Simulation summary

According to r²SCAN, the orthorhombic scandium nickel silicide ScNiSi2(111) surface (Cmcm) (no spin) has a work function of 4.2 eV. According to r²SCAN, the (131) surface of Nb3GeC (Cmcm) has a work function of 4.2 eV. According to GGA-PBEsol, the cubic scandium technetium carbide ScTc3C(111) surface (Pm-3m) has a work function of 4.8 eV. At the r²SCAN level, the orthorhombic tantalum nickel boride TaNiB2(100) surface (Pnma) (no spin) shows a work function of 4.3 eV.